Simulation summary

LiMnPO5 in P-1, N substituting for P, 1 in 4 by DFT-PBEsol => total spin magnetic moment of the cell 0.000 μB, largest atomic spin magnetic moment 2.204 μB
GaAlCl4 in P21/c, S substituting for Cl (site 2 of 4), 1 in 16 by SCAN+rVV10 => total spin magnetic moment of the cell 1 μB, largest atomic spin magnetic moment 0.356 μB
K2CdPbO4 in P2/m, neutral Pb vacancy defect, supercell of 32 atoms by r2SCAN+rVV10 => total spin magnetic moment of the cell 4 μB, largest atomic spin magnetic moment 0.672 μB
NaMgIrH6 in F-43m, Au-on-Mg substitution, 1-in-4 replacement by DFT (r2SCAN) => total spin magnetic moment of the cell 1 μB, largest atomic spin magnetic moment 0.290 μB
rhombohedral LN in R3c, Zn-on-Li substitution, 1-in-8 replacement by DFT-PBEsol (remark: doubtful) => total spin magnetic moment of the cell 0.151 μB, largest atomic spin magnetic moment 0.020 μB
Rb2CuF5 in P4/mmm, neutral Rb vacancy defect, supercell of 32 atoms by r2SCAN+D3(BJ)-ATM (remark: doubtful) => total spin magnetic moment of the cell 0.001 μB, largest atomic spin magnetic moment 1.005 μB
CaMnGe2O7 in C2, neutral Mn on the Ge site, supercell of 33 atoms by PBEsol+U => total spin magnetic moment of the cell 12 μB, largest atomic spin magnetic moment 3.198 μB
Ta2O5 in Cmmm, Cr substituting for Ta, 1 in 8 by HLE17 => total spin magnetic moment of the cell 1 μB, largest atomic spin magnetic moment 1.597 μB
MoVS3Te in P3m1, I-on-Te substitution (next to 3 Mo), dopant: I, 16.7% by hybrid DFT (HSE06) => total spin magnetic moment of the cell 7.444 μB, largest atomic spin magnetic moment 1.520 μB
lead metastannate in R-3, Bi-on-Sn substitution, 1-in-8 replacement by BEEF-vdW => total spin magnetic moment of the cell 0.999 μB, largest atomic spin magnetic moment 0.180 μB
EuMg2H6 in P4/mmm, Pb-on-Mg substitution, 1-in-8 replacement by DFT (r2SCAN) (remark: doubtful) => total spin magnetic moment of the cell 28 μB, largest atomic spin magnetic moment 6.763 μB
MgNbRuAl in F-43m, neutral Ru-on-Al antisite, 32-atom cell by TASK => total spin magnetic moment of the cell 5.006 μB, largest atomic spin magnetic moment 2.092 μB
Li3As in P63/mmc, neutral As vacancy, 24-atom cell by rev-vdW-DF2 (remark: doubtful: the moment doesn't fit the electron count, so bands are partly filled on this k-mesh) => total spin magnetic moment of the cell 0.817 μB, largest atomic spin magnetic moment 0.018 μB
nickel(II) oxide in R-3m, Ge-on-O substitution, 1-in-32 replacement by DFT (r2SCAN) => total spin magnetic moment of the cell 0.000 μB, largest atomic spin magnetic moment 1.602 μB
InAl3P2As2 in Pm, neutral interstitial P, supercell of 32 atoms by mBJ (remark: doubtful) => total spin magnetic moment of the cell 0.333 μB, largest atomic spin magnetic moment 0.068 μB
Sr2Cu2SSeF2 in P4mm, neutral F vacancy defect, supercell of 32 atoms by DFT-PBEsol => total spin magnetic moment of the cell 0.926 μB, largest atomic spin magnetic moment 0.031 μB
PbGeP2O8 in C2/c, neutral P on the Ge site, supercell of 48 atoms by DFT (LDA) => total spin magnetic moment of the cell 1 μB, largest atomic spin magnetic moment 0.358 μB
In3AlN4 in P3m1, Sn-on-Al substitution (site 2 of 2), dopant: Sn, 25% by DFT (r2SCAN) (remark: doubtful) => total spin magnetic moment of the cell 0.115 μB, largest atomic spin magnetic moment 0.024 μB
TlSnGaF6 in P3, Sb-on-Sn substitution, 1-in-6 replacement by DFT (r2SCAN) => total spin magnetic moment of the cell 1 μB, largest atomic spin magnetic moment 0.235 μB
hexagonal LiO in P63/mmc, Pb substituting for Li (site 1 of 2), 1 in 36 by OFR2 => total spin magnetic moment of the cell 1 μB, largest atomic spin magnetic moment 0.077 μB
K2NiF4-type C2S, Au-on-Ca substitution, 1-in-10 replacement by MS0 => total spin magnetic moment of the cell 1 μB, largest atomic spin magnetic moment 0.413 μB
chalcopyrite CuBSe2, I-on-Se substitution, 1-in-16 replacement by PBEsol+U => total spin magnetic moment of the cell 0.998 μB, largest atomic spin magnetic moment 0.175 μB
Ge2N2O in Cm, Ag substituting for Ge, 1 in 12 by DFT (r2SCAN) => total spin magnetic moment of the cell 1 μB, largest atomic spin magnetic moment 0.361 μB
In2PAs in Pmn21, Ge substituting for In (next to 4 As), 1 in 16 by DD-r2SCANH (remark: doubtful) => total spin magnetic moment of the cell 0.000 μB, largest atomic spin magnetic moment 0.000 μB